First-principles data

N2SeZr2 in Immm, No. 71 was studied in r²SCAN shifted to the HSE06 gap, where its computed onset above band gap equals 0.06 eV, its onset of direct absorption at 10 per μm equals 3.65 eV, its direct absorption at 589 nm equals 0.00 per μm and its efficiency of an ideal solar cell 0.5 μm thick by direct absorption equals 11.0 %.

Within r²SCAN shifted to the HSE06 gap, double perovskite GdO6RuSr2 is found to have a computed onset above band gap of 0.57 eV, an onset of direct absorption at 10 per μm of 3.07 eV, a direct absorption at 589 nm of 0.00 per μm and an efficiency of an ideal solar cell 0.5 μm thick by direct absorption of 5.5 %.

O24P6TiW3 in P1, No. 1 was studied in r²SCAN+U shifted to the HSE06 gap, where its computed onset above band gap equals 0.06 eV, its onset of direct absorption at 10 per μm equals 3.78 eV, its direct absorption at 589 nm equals 0.95 per μm and its efficiency of an ideal solar cell 0.5 μm thick by direct absorption equals 23.5 %.

Ag2O4Ru in Pnma, No. 62 was studied in r²SCAN shifted to the HSE06 gap, where its computed onset above band gap equals 0.02 eV, its onset of direct absorption at 10 per μm equals 1.96 eV, its direct absorption at 589 nm equals 8.4 per μm and its efficiency of an ideal solar cell 0.5 μm thick by direct absorption equals 27.1 %.

Within r²SCAN+rVV10 shifted to the HSE06 gap, BrNpO2 in P21/m, No. 11 is found to have a computed onset above band gap of 0.18 eV, an onset of direct absorption at 10 per μm of 3.08 eV, a direct absorption at 589 nm of 0.00 per μm and an efficiency of an ideal solar cell 0.5 μm thick by direct absorption of 11.3 %.

Within r²SCAN shifted to the HSE06 gap, FrH2N in P21/m, No. 11 is found to have a computed onset above band gap of 0.32 eV, an onset of direct absorption at 10 per μm of 4.77 eV, a direct absorption at 589 nm of 0.00 per μm and an efficiency of an ideal solar cell 0.5 μm thick by direct absorption of 4.0 %.

Within r²SCAN+U shifted to the HSE06 gap, FeO6RhSr3 in R-3c, No. 167 is found to have a computed onset above band gap of 0.08 eV, an onset of direct absorption at 10 per μm of 3.06 eV, a direct absorption at 589 nm of 0.00 per μm and an efficiency of an ideal solar cell 0.5 μm thick by direct absorption of 6.8 %.

Within r²SCAN shifted to the HSE06 gap + SOC, Ba3Bi2S4Te2 in R-3m, No. 166 is found to have a computed onset above band gap of 0.00 eV, an onset of direct absorption at 10 per μm of 1.60 eV, a direct absorption at 589 nm of 19 per μm and an efficiency of an ideal solar cell 0.5 μm thick by direct absorption of 10.7 %.

Within r²SCAN+rVV10 shifted to the HSE06 gap, Au2Cl3 in Fdd2, No. 43 is found to have a computed onset above band gap of 0.10 eV, an onset of direct absorption at 10 per μm of 1.22 eV and an efficiency of an ideal solar cell 0.5 μm thick by direct absorption of 23.7 %.

Within r²SCAN shifted to the HSE06 gap, BNpO6Pb in C2, No. 5 is found to have a computed onset above band gap of 0.20 eV, an onset of direct absorption at 10 per μm of 2.83 eV, a direct absorption at 589 nm of 0.42 per μm and an efficiency of an ideal solar cell 0.5 μm thick by direct absorption of 17.3 %.

Within r²SCAN shifted to the HSE06 gap, BiGaNi2Ti2 in I-42d, No. 122 is found to have a computed onset above band gap of 0.45 eV, an onset of direct absorption at 10 per μm of 1.38 eV, a direct absorption at 589 nm of 62 per μm and an efficiency of an ideal solar cell 0.5 μm thick by direct absorption of 13.5 %.

Mo3S4Se4W in P3m1, No. 156 was studied in r²SCAN+rVV10 shifted to the HSE06 gap, where its computed onset above band gap equals 0.89 eV, its onset of direct absorption at 10 per μm equals 2.08 eV, its direct absorption at 589 nm equals 11 per μm and its efficiency of an ideal solar cell 0.5 μm thick by direct absorption equals 11.5 %.

Se2Zr in P63mc, No. 186 was studied in r²SCAN+rVV10 shifted to the HSE06 gap, where its computed onset above band gap equals 0.73 eV, its onset of direct absorption at 10 per μm equals 1.97 eV, its direct absorption at 589 nm equals 14 per μm and its efficiency of an ideal solar cell 0.5 μm thick by direct absorption equals 13.5 %.

Within r²SCAN shifted to the HSE06 gap, CrHf2Na2S6 in C2/m, No. 12 is found to have a computed onset above band gap of 0.10 eV, an onset of direct absorption at 10 per μm of 1.67 eV, a direct absorption at 589 nm of 12 per μm and an efficiency of an ideal solar cell 0.5 μm thick by direct absorption of 27.5 %.

RbPuSnI6 in P312 was studied in r²SCAN+rVV10 shifted to the HSE06 gap, where its computed onset above band gap equals 0.08 eV, its onset of direct absorption at 10 per μm equals 4.44 eV, its direct absorption at 589 nm equals 0.00 per μm and its efficiency of an ideal solar cell 0.5 μm thick by direct absorption equals 7.5 %.

Ac2S6Tl3Y in C2/m, No. 12 was studied in r²SCAN+rVV10 shifted to the HSE06 gap, where its computed onset above band gap equals 0.70 eV, its onset of direct absorption at 10 per μm equals 3.86 eV, its direct absorption at 589 nm equals 0.00 per μm and its efficiency of an ideal solar cell 0.5 μm thick by direct absorption equals 3.4 %.

Br2GaIn in P21/m, No. 11 was studied in r²SCAN+rVV10 shifted to the HSE06 gap, where its computed onset above band gap equals 0.41 eV, its onset of direct absorption at 10 per μm equals 2.82 eV, its direct absorption at 589 nm equals 3.0 per μm and its efficiency of an ideal solar cell 0.5 μm thick by direct absorption equals 19.1 %.

Ag4IBrCl2 in I-4 was studied in r²SCAN+rVV10 shifted to the HSE06 gap, where its computed onset above band gap equals 0.03 eV, its onset of direct absorption at 10 per μm equals 4.38 eV, its direct absorption at 589 nm equals 0.00 per μm and its efficiency of an ideal solar cell 0.5 μm thick by direct absorption equals 11.8 %.

Within r²SCAN+rVV10 shifted to the HSE06 gap, C14H14CuIN2O2 in Pc, No. 7 is found to have a computed onset above band gap of 0.02 eV, an onset of direct absorption at 10 per μm of 1.77 eV, a direct absorption at 589 nm of 9.3 per μm and an efficiency of an ideal solar cell 0.5 μm thick by direct absorption of 28.8 %.

CeCsLiSe3 in P21/m, No. 11 was studied in r²SCAN+rVV10 shifted to the HSE06 gap, where its computed onset above band gap equals 0.24 eV, its onset of direct absorption at 10 per μm equals 2.41 eV, its direct absorption at 589 nm equals 2.7 per μm and its efficiency of an ideal solar cell 0.5 μm thick by direct absorption equals 18.9 %.

PuRb3Se6Y2 in C2/m, No. 12 was studied in r²SCAN+rVV10 shifted to the HSE06 gap, where its computed onset above band gap equals 0.74 eV, its onset of direct absorption at 10 per μm equals 4.18 eV, its direct absorption at 589 nm equals 0.00 per μm and its efficiency of an ideal solar cell 0.5 μm thick by direct absorption equals 2.9 %.

Cr5CsSe8 in C2/m, No. 12 was studied in r²SCAN shifted to the HSE06 gap, where its computed onset above band gap equals 0.32 eV, its onset of direct absorption at 10 per μm equals 1.38 eV, its direct absorption at 589 nm equals 28 per μm and its efficiency of an ideal solar cell 0.5 μm thick by direct absorption equals 21.7 %.

Cu6GeMoS8 in P63mc was studied in r²SCAN shifted to the HSE06 gap, where its computed onset above band gap equals 0.13 eV, its onset of direct absorption at 10 per μm equals 2.30 eV, its direct absorption at 589 nm equals 6.5 per μm and its efficiency of an ideal solar cell 0.5 μm thick by direct absorption equals 22.3 %.

Within r²SCAN+rVV10 shifted to the HSE06 gap, AgCmTe2 in P-421m is found to have a computed onset above band gap of 0.38 eV, an onset of direct absorption at 10 per μm of 2.26 eV, a direct absorption at 589 nm of 3.8 per μm and an efficiency of an ideal solar cell 0.5 μm thick by direct absorption of 20.6 %.

Within r²SCAN shifted to the HSE06 gap, stannite Cu2MnSe4Sn is found to have a computed onset above band gap of 0.03 eV, an onset of direct absorption at 10 per μm of 1.66 eV, a direct absorption at 589 nm of 22 per μm and an efficiency of an ideal solar cell 0.5 μm thick by direct absorption of 27.3 %.

C3CoN3Sr3 in P63/m, No. 176 was studied in r²SCAN shifted to the HSE06 gap, where its computed onset above band gap equals 0.60 eV, its onset of direct absorption at 10 per μm equals 2.38 eV, its direct absorption at 589 nm equals 0.023 per μm and its efficiency of an ideal solar cell 0.5 μm thick by direct absorption equals 11.8 %.

Within r²SCAN shifted to the HSE06 gap, CaCeN2 in R-3m, No. 166 is found to have a computed onset above band gap of 0.00 eV, an onset of direct absorption at 10 per μm of 2.62 eV, a direct absorption at 589 nm of 0.00 per μm and an efficiency of an ideal solar cell 0.5 μm thick by direct absorption of 13.1 %.

Within r²SCAN+rVV10 shifted to the HSE06 gap, CsErTa6Br18 in P-31c (remark: 4f levels left out) is found to have a computed onset above band gap of 0.10 eV, an onset of direct absorption at 10 per μm of 1.87 eV, a direct absorption at 589 nm of 27 per μm and an efficiency of an ideal solar cell 0.5 μm thick by direct absorption of 20.6 %.

Within r²SCAN+U shifted to the HSE06 gap, MgCoSn2V3(PO4)6 in P1 is found to have a computed onset above band gap of 0.01 eV, an onset of direct absorption at 10 per μm of 1.98 eV, a direct absorption at 589 nm of 18 per μm and an efficiency of an ideal solar cell 0.5 μm thick by direct absorption of 16.6 %.

Within r²SCAN+rVV10 shifted to the HSE06 gap, Li2Sr3Mg2Bi4 in P-3m1 is found to have a computed onset above band gap of 0.10 eV, an onset of direct absorption at 10 per μm of 2.14 eV, a direct absorption at 589 nm of 8.1 per μm and an efficiency of an ideal solar cell 0.5 μm thick by direct absorption of 29.4 %.

Within r²SCAN shifted to the HSE06 gap, CuDy3S7Sn in P63, No. 173 (remark: 4f levels left out) is found to have a computed onset above band gap of 0.23 eV, an onset of direct absorption at 10 per μm of 3.20 eV, a direct absorption at 589 nm of 0.00 per μm and an efficiency of an ideal solar cell 0.5 μm thick by direct absorption of 7.4 %.

Within r²SCAN shifted to the HSE06 gap, Li3Sc3RhO8 in R-3m is found to have a computed onset above band gap of 0.08 eV, an onset of direct absorption at 10 per μm of 1.95 eV and an efficiency of an ideal solar cell 0.5 μm thick by direct absorption of 19.2 %.